Simulation summary

Cs$_2$MoOCl$_5$ (Cmcm), double counting: following, bands: pbesol, kelvin: 600 by PBEsol+DMFT at 600 K, paramagnetic -> paramagnetic DFT+DMFT gap 1.1 eV, maximum persistent local magnetic moment along one axis in the paramagnetic state (DMFT) 0.94 μB, largest instantaneous local magnetic moment along one axis from DMFT 1.74 μB
CuGa$_2$O$_4$ (I4$_1$/amd), double counting: following, bands: r2scan, kelvin: 600 by r2SCAN+DMFT at 600 K, paramagnetic -> paramagnetic DFT+DMFT gap 3.8 eV, maximum persistent local magnetic moment along one axis in the paramagnetic state (DMFT) 0.90 μB, largest instantaneous local magnetic moment along one axis from DMFT 0.97 μB [experiment: CuGa2O4 (amorphous): optical gap 3.59 eV (film, as-deposited by RF sputtering, not crystallized, Tauc plot)]
ThVO$_3$ (Pnma), double counting: following, bands: r2scan, kelvin: 600 by r2SCAN+DMFT at 600 K, paramagnetic -> paramagnetic DFT+DMFT gap 2.9 eV, maximum persistent local magnetic moment along one axis in the paramagnetic state (DMFT) 2.85 μB, largest instantaneous local magnetic moment along one axis from DMFT 2.94 μB
BaV$_2$S$_5$ (Pmmn), double counting: following, bands: r2scan, kelvin: 600 by r2SCAN+DMFT at 600 K, paramagnetic -> paramagnetic DFT+DMFT gap 0.0 eV, maximum persistent local magnetic moment along one axis in the paramagnetic state (DMFT) 0.85 μB, largest instantaneous local magnetic moment along one axis from DMFT 1.81 μB
MgFeSnO$_4$ (P4$_1$22), double counting: following, bands: pbesol, kelvin: 600 by PBEsol+DMFT at 600 K, paramagnetic -> paramagnetic DFT+DMFT gap 1.6 eV, maximum persistent local magnetic moment along one axis in the paramagnetic state (DMFT) 3.87 μB, largest instantaneous local magnetic moment along one axis from DMFT 3.89 μB
tetragonal copper metaborate (I-4), double counting: following, bands: r2scan, kelvin: 600 by r2SCAN+DMFT at 600 K, paramagnetic -> paramagnetic DFT+DMFT gap 4.2 eV, maximum persistent local magnetic moment along one axis in the paramagnetic state (DMFT) 0.90 μB, largest instantaneous local magnetic moment along one axis from DMFT 0.96 μB [experiment: CuB2O4 (I-42d): optical gap 3.8 eV (onset of charge-transfer absorption; weaker crystal-field absorption at 1.35-2.5 eV)]
BeMn$_2$F$_6$ (I4$_1$/acd), double counting: following, bands: r2scan, kelvin: 600 by r2SCAN+DMFT at 600 K, paramagnetic -> paramagnetic DFT+DMFT gap 7.0 eV, maximum persistent local magnetic moment along one axis in the paramagnetic state (DMFT) 4.94 μB, largest instantaneous local magnetic moment along one axis from DMFT 4.94 μB
MnAlO3 (P-1), double counting: following, bands: pbesol, kelvin: 600 by PBEsol+DMFT at 600 K, paramagnetic -> paramagnetic DFT+DMFT gap 2.2 eV, maximum persistent local magnetic moment along one axis in the paramagnetic state (DMFT) 3.91 μB, largest instantaneous local magnetic moment along one axis from DMFT 3.98 μB
AgCoF$_5$ (C2/c), double counting: following, bands: pbesol, kelvin: 600 by PBEsol+DMFT at 600 K, paramagnetic -> paramagnetic DFT+DMFT gap 3.3 eV, maximum persistent local magnetic moment along one axis in the paramagnetic state (DMFT) 3.81 μB, largest instantaneous local magnetic moment along one axis from DMFT 3.83 μB
LiMoSiO$_4$ (Pnma), double counting: following, bands: r2scan, kelvin: 600 by r2SCAN+DMFT at 600 K, paramagnetic -> paramagnetic DFT+DMFT gap 2.5 eV, maximum persistent local magnetic moment along one axis in the paramagnetic state (DMFT) 2.80 μB, largest instantaneous local magnetic moment along one axis from DMFT 2.98 μB
o-LiMnO$_2$, double counting: following, bands: pbesol, kelvin: 600 by PBEsol+DMFT at 600 K, paramagnetic -> paramagnetic DFT+DMFT gap 1.8 eV, maximum persistent local magnetic moment along one axis in the paramagnetic state (DMFT) 3.88 μB, largest instantaneous local magnetic moment along one axis from DMFT 3.96 μB